Computed values

Task: estimate the rMS-RPBEl result for an ultrathin sheet of Mn₂GeBr₆ (C2/m, no. 12) (1 layer).
Answer: electron affinity χ 3.54 eV

Q: What does EV93 give for a (010)-oriented ordered Hg₀.₅Zn₀.₅S surface (Pna2₁, no. 33) (11.9 Å film)?
A: The electron affinity χ is 3.79 eV.

Task: estimate the DFT (LDA) result for a (010)-oriented double perovskite strontium yttrium tantalate surface (11.7 Å film).
Answer: electron affinity χ 2.13 eV

Q: What does DFT (r2SCAN) give for an ultrathin sheet of ordered HfS₁.₅Te₀.₅ (C2/m, no. 12) (4 layers)?
A: The electron affinity χ is 4.98 eV.

Q: What does rev-vdW-DF2 give for a (112̄0)-oriented LiAuH₂ surface (R3̄m, no. 166) (4.7 Å film)?
A: The electron affinity χ is 3.65 eV.

Task: estimate the DFT-PBEsol result for a film, in (100) orientation, of Sr₂In₂O₅ (about 14 Å thick (on the ordered crystal's own axes)).
Answer: electron affinity χ 2.72 eV

Q: What does rVV10 give for a sheet of W3Mo2S6Se4 (Cm) (2 layers)?
A: The electron affinity χ is 4.12 eV.

Task: estimate the sX-LDA result for a (112̄0)-oriented Ca₂MgO₃ surface (P3̄m1, no. 164) (8.1 Å film).
Answer: electron affinity χ 1.63 eV

Q: What does DFT (r2SCAN) give for an ultrathin sheet of 3R-Lu₂CCl₂ (1 layer)?
A: The electron affinity χ is 4.59 eV.

Q: What does DFT (r2SCAN) give for a (001)-oriented barium titanium oxide surface (C2/c, no. 15) (5.9 Å film)?
A: The electron affinity χ is 1.44 eV.
As measured, BaTiO3 (phase not stated) has an electron affinity of 3.82 eV (conduction band minimum relative to vacuum).

Task: estimate the DFT (r2SCAN) result for a (100)-oriented CaZrV₂O₈ surface (I4̄m2, no. 119) (7.0 Å film).
Answer: electron affinity χ 4.59 eV

Q: What does WC give for a film, in (112̄0) orientation, of Ga₄BP₄Sb (about 8 Å thick (on the ordered crystal's own axes), with As for the outermost P)?
A: The electron affinity χ is 4.19 eV.